LDA gives O12 Sn3 Sr4 Zr1 in P4/m (remark: doubtful: it includes the strain energy of another functional's geometry) a mixing enthalpy with respect to I4/mcm SrSnO3 and I4/mcm SrZrO3 of -11.49 meV per atom.